{"formula": "Ru₂Hg₂O₇", "sg": "Fd3̄m", "case": "neutral oxygen vacancy (V_{O}), oxygen chemical potential at its upper limit", "xc": "r²SCAN", "energy of formation [eV]": 1.2}
{"formula": "Cs3Pd4PbSn", "sg": "Cm", "xc": "r2SCAN+rVV10", "density [g/cm3]": 5.37, "formation energy ΔE_cp relative to the most competing phases [meV per atom]": 76, "E_coh per atom [eV/atom]": 3.23, "N(E_F) [per eV per atom]": 0.52}